crystal; symmetry; case; theory; remark; result
cubic ZnTe; -; Cu interstitial defect; r2SCAN+rVV10; -; QTAIM charge of the Cu atom with the defect in the +1 charge state 0.21 e
rhombohedral AlF3; -; Cu substitutional on Al; r2SCAN meta-GGA; -; "QTAIM charge of the Cu atom with the defect in the 0 charge state 1.85 e; QTAIM charge of the Cu atom with the defect in the -1 charge state 1.50 e; QTAIM charge of the Cu atom with the defect in the -2 charge state 0.85 e"
zinc-blende GeSi; -; Cu substitutional on Si; r2SCAN meta-GGA; -; "QTAIM charge of the Cu atom with the defect in the -1 charge state -0.12 e; QTAIM charge of the Cu atom with the defect in the -2 charge state -0.12 e"
Cu(111) surface with an adatom; -; added Cu atom (originally bonded to 3 Cu) carrying 2 acac, lateral cell area of 1.37 nm²; r2SCAN+rVV10; crowded by its periodic images; "Bader partial charge on the copper atom 0.65 e; total ligand charge from Bader analysis -1.41 e; outward displacement Δz of the copper atom 0.07 angstrom; length of the shortest bond between Cu and a surface atom 2.39 angstrom; number of surface bonds retained by the Cu atom 3"
monoclinic Al3 N4 Y1; Cm; Cu substitutional on Al, ordered-alloy cell, site 2a, N coordination number 4, mean interatomic distance to these N atoms 1.96 Å; r2SCAN meta-GGA; this charge state isn't settled; QTAIM charge of the Cu atom with the defect in the 0 charge state 0.84 e
rutile TiO2; P42/mnm; Cu interstitial defect; r2SCAN meta-GGA; -; "QTAIM charge of the Cu atom with the defect in the +2 charge state 1.17 e; QTAIM charge of the Cu atom with the defect in the +1 charge state 0.84 e"
wurtzite CdS; -; Cu substitutional on Cd; r2SCAN+rVV10; -; QTAIM charge of the Cu atom with the defect in the -1 charge state 0.54 e
4H-SiC; -; Cu substitutional on C, 2a site, CN = 4 (Si), d_avg = 1.89 Å; r2SCAN meta-GGA; this charge state isn't settled; "QTAIM charge of the Cu atom with the defect in the +1 charge state -1.19 e; QTAIM charge of the Cu atom with the defect in the 0 charge state -1.56 e; QTAIM charge of the Cu atom with the defect in the -1 charge state -1.78 e"
CuCl2(001); -; top Cu atom (originally bonded to 4 Cl) carrying 1 CH3CN, 1.67 nm² cell; r2SCAN+rVV10; "a lower magnetic state may exist; a state may be metastable; another spin state is close in energy; includes a change of distant moments"; "Bader partial charge on the copper atom 1.01 e; total ligand charge from Bader analysis 0.09 e; outward displacement Δz of the copper atom 2.00 angstrom; length of the shortest bond between Cu and a surface atom 2.22 angstrom; number of surface bonds retained by the Cu atom 3"
diamond (C); -; Cu interstitial defect; r2SCAN meta-GGA; -; "QTAIM charge of the Cu atom with the defect in the +1 charge state 0.83 e; QTAIM charge of the Cu atom with the defect in the 0 charge state 0.79 e; QTAIM charge of the Cu atom with the defect in the -2 charge state 0.64 e"
alpha-quartz GeO2; P3121; Cu interstitial defect; r2SCAN meta-GGA; -; "QTAIM charge of the Cu atom with the defect in the +2 charge state 1.24 e; QTAIM charge of the Cu atom with the defect in the +1 charge state 0.72 e"
α-BeO; -; Cu substitutional on Be; r2SCAN meta-GGA; -; "QTAIM charge of the Cu atom with the defect in the +1 charge state 1.38 e; QTAIM charge of the Cu atom with the defect in the 0 charge state 1.17 e; QTAIM charge of the Cu atom with the defect in the -1 charge state 0.66 e; QTAIM charge of the Cu atom with the defect in the -3 charge state -0.68 e"